At the r²SCAN+rVV10 level, the antipolar o-phase of HfO<sub>2</sub> with space group P 2_1/b 2_1/c 2_1/a (Pbca) (clamped to the polar phase's (011) plane at +3% biaxial strain, in its own lowest orientation) shows a mean Hf charge state from Bader partitioning, positive for electron loss of 2.73 e and a mean O charge state from Bader partitioning, positive for electron loss of -1.37 e.